* amorphous SiO<sub>2</sub> with 4.1 OH/nm², reaction O-H* + WCl5 → O-WCl4* + HCl at a full inhibitor layer of (dimethylamino)trimethylsilane (bound by SiMe3(NMe2) + H* → SiC3H9* + C2H7N; 2.8 per nm²), less one molecule per cell,, 1.45 nm² of surface per supercell: HSE06-D3(BJ)//r2SCAN+rVV10 (remark: not checked against measurements; from a constrained structure, not a true saddle; one patch of a glass that a learned potential made; the slab has a lower form) transition-state energy referenced to the reactants at infinite separation -0.21 eV, E<sub>TS</sub> − E<sub>IS</sub>, with the adsorbed state as initial state (IS) 0.77 eV, inhibitor-induced shift in transition-state energy (inhibited minus uninhibited surface, each at its best site) 0.34 eV
* bare Ru(0001), reaction Ru(C6H6)(chd) → C12H13Ru* + H* (by C-H scission; Ru(C6H6)(chd) = (benzene)(1,3-cyclohexadiene)ruthenium), 1.01 nm² cell: RPBE//r2SCAN+rVV10 (remark: r2SCAN+rVV10 missed its lab check on barriers; crowded by its periodic images) transition-state energy referenced to the reactants at infinite separation 0.15 eV
* non-crystalline Si<sub>2</sub>N<sub>2</sub>O, reaction Si-N + NH3 → Si-NH2 + H-N of one molecule with one Si-N bond, avg. over 3 typical bond sites: PBE0-D3(BJ) on r2SCAN+rVV10 geometries (remark: barely checked against measurements; a learned potential made the glass; probably about 0.2 eV too low, to judge by coupled cluster on molecules; at some sites the attacked bond doesn't fully break; at some sites a higher saddle may lie on the way) barrier height ΔE‡ relative to the infinitely separated molecule and glass 2.61 eV
* amorphous HfO<sub>2</sub> with 6.7 OH/nm², reaction O-H* + HfCp2Cl2 → O-Hf(C5H5)2Cl* + HCl (HfCp2Cl2 = dichlorobis(cyclopentadienyl)hafnium) at a full inhibitor layer of aniline (bound by aniline + OH* → C6H6N* + H2O; 4.2 per nm²), less one molecule per cell,, 1.19 nm² of surface per supercell: r2SCAN+rVV10 (remark: not checked against measurements; from a constrained structure, not a true saddle; one patch of a glass that a learned potential made) transition-state energy referenced to the reactants at infinite separation 0.87 eV, E<sub>TS</sub> − E<sub>IS</sub>, with the adsorbed state as initial state (IS) 1.78 eV, inhibitor-induced shift in transition-state energy (inhibited minus uninhibited surface, each at its best site) 1.43 eV
* Si(100)-(2×1):H with one H per dimer atom, reaction MoOF4 → MoOF4* (in which the surface's Si-H bond parts), 1.18 nm² of surface per supercell: optB88-vdW//r2SCAN+rVV10 (remark: r2SCAN+rVV10 missed its lab check on barriers; a higher saddle may lie on the way; a spin crossing wasn't calculated; its electronic state is in doubt; the path was followed in a higher electronic state) transition-state energy referenced to the reactants at infinite separation 0.72 eV
* amorphous Si<sub>3</sub>N<sub>4</sub> surface with 4.3 NH<sub>2</sub> nm⁻² and 4.3 NH nm⁻², reaction [C2H2O2]H* + RuO4 → [C2H2O2]ORuO2(OH)* at a full inhibitor layer of acetic acid (bound by AcOH + NH2* → C2H3O2* + NH3; 4.3 per nm²), 1.16 nm² of surface per supercell: optB88-vdW//r2SCAN+rVV10 (remark: not checked against measurements; from a constrained structure, not a true saddle; its edge-sharing tetrahedra may be unusually reactive; one patch of a glass that a learned potential made; the slab has a lower form) transition-state energy referenced to the reactants at infinite separation 0.32 eV, E<sub>TS</sub> − E<sub>IS</sub>, with the adsorbed state as initial state (IS) 1.04 eV
* clean W(110), reaction HfCp(NMe2)3 → C11H22HfN3* + H* (by C-H scission; HfCp(NMe2)3 = (cyclopentadienyl)tris(dimethylamido)hafnium) at a full inhibitor layer of pyridine (bound by pyridine → C5H4N* + ½ H2; 4.7 per nm²), less one molecule per cell,, 1.48 nm² of surface per supercell: rev-vdW-DF2//r2SCAN+rVV10 (remark: not checked against measurements; the inhibitors move aside, over an unknown barrier) transition-state energy referenced to the reactants at infinite separation 0.49 eV, E<sub>TS</sub> − E<sub>IS</sub>, with the adsorbed state as initial state (IS) 1.45 eV, inhibitor-induced shift in transition-state energy (inhibited minus uninhibited surface, each at its best site) 3.16 eV
* amorphous Al<sub>2</sub>O<sub>3</sub> with 7.2 OH/nm², reaction [C2H3O2]* + Mo(PhEt)2 → [C2H3O2]Mo(PhEt)* + PhEt (Mo(PhEt)2 = bis(ethylbenzene)molybdenum) at a full inhibitor layer of acetic acid (bound by AcOH + OH* → C2H3O2* + H2O; 5.4 per nm²), 1.11 nm² of surface per supercell: r2SCAN+rVV10 (remark: not checked against measurements; an unconfirmed saddle; one patch of a glass that a learned potential made; the reference layer relaxed to a lower form; the slab has a lower form) transition-state energy referenced to the reactants at infinite separation 0.63 eV, E<sub>TS</sub> − E<sub>IS</sub>, with the adsorbed state as initial state (IS) 1.42 eV
* clean Cu(111), reaction [C6H6N]* + RuCp2 → C5H5* + [C6H6N]Ru(C5H5) (RuCp2 = bis(cyclopentadienyl)ruthenium) at a full inhibitor layer of aniline (bound by aniline → C6H6N* + ½ H2; 5.4 per nm²), less one molecule per cell,, 1.48 nm² of surface per supercell: optB88-vdW//r2SCAN+rVV10 (remark: not checked against measurements; a higher saddle may lie on the way; a lower path may exist; an inhibitor lifts off the surface, over an unknown barrier; from a constrained structure, not a true saddle) transition-state energy referenced to the reactants at infinite separation 3.36 eV, E<sub>TS</sub> − E<sub>IS</sub>, with the adsorbed state as initial state (IS) 4.11 eV
* Cu<sub>2</sub>O(100) with 5.6 bridging OH per 100 Å² (model for the native oxide on copper), reaction [C4H9O3P]H* + MoCl5 → [C4H9O3P]MoCl4* + HCl at a full inhibitor layer of butylphosphonic acid (bound by BuPO3H2 + OH* → PC4H10O3* + H2O; 5.6 per nm²), 1.43 nm² of surface per supercell: rev-vdW-DF2//r2SCAN+rVV10 (remark: not checked against measurements; from a constrained structure, not a true saddle) transition-state energy referenced to the reactants at infinite separation 4.59 eV
* bare TiN(100) surface, reaction Ru(chd)(CO)3 → Ru(chd)(CO)2* + CO* (Ru(chd)(CO)3 = tricarbonyl(1,3-cyclohexadiene)ruthenium) at a full inhibitor layer of butanethiol (bound by BuSH → C4H9S* + ½ H2; 5.6 per nm²), less one molecule per cell,, 1.78 nm² of surface per supercell: optB88-vdW//r2SCAN+rVV10 (remark: not checked against measurements; from a constrained structure, not a true saddle; the inhibitors move aside, over an unknown barrier; the reference layer relaxed to a lower form; the true top may be higher) transition-state energy referenced to the reactants at infinite separation 1.90 eV, E<sub>TS</sub> − E<sub>IS</sub>, with the adsorbed state as initial state (IS) 2.61 eV, inhibitor-induced shift in transition-state energy (inhibited minus uninhibited surface, each at its best site) 2.65 eV
* amorphous Sc2O3, reaction Sc-O + H2O → Sc-OH + H-O of one molecule with one Sc-O bond, at one 2.11 Å bond picked for a low transition state and for a low product, with the attacked Sc bonded to 6 O, and the leaving O to 4 Sc at angles of 101°, 104° and 113° to the bond: r2SCAN+rVV10 (remark: barely checked against measurements; a learned potential made the glass; probably about 0.2 eV too low, to judge by coupled cluster on molecules; the search is unsure in glasses with a metal; the attacked bond doesn't fully break) barrier height ΔE‡ relative to the infinitely separated molecule and glass -0.17 eV, E<sub>a</sub> (from the molecule's lowest state next to the bond) 0.59 eV